We ran r²SCAN+U on monoclinic Cu2MnTiO6 in P2/m, #10 and found that its density is 5.30 g/cm³ and its energy above competing phases is 27 meV/atom.